r2SCAN meta-GGA run on Cu2CoLa6 in P21/c finished: D(E_F) = 0.95 per eV per atom
r2SCAN meta-GGA run on Sn4Ni2Sr3 in C2/m finished: D(E_F) = 0.54 per eV per atom
r2SCAN meta-GGA run on Al4Ni2HfSc in Amm2 finished: D(E_F) = 0.24 per eV per atom
r²SCAN+rVV10 run on Bi7Pt2Ba3 in P2/m finished: D(E_F) = 0.48 per eV per atom
r2SCAN meta-GGA run on SnAl2Y2 in Cmmm finished: D(E_F) = 0.34 per eV per atom
r2SCAN meta-GGA run on ZnAu2La6 in Immm finished: D(E_F) = 1.23 per eV per atom
r2SCAN meta-GGA run on Ca2Cu5Al12 in R-3m finished: D(E_F) = 0.33 per eV per atom
r²SCAN+rVV10 run on Zr2RbSe6 in Immm finished: D(E_F) = 0.074 per eV per atom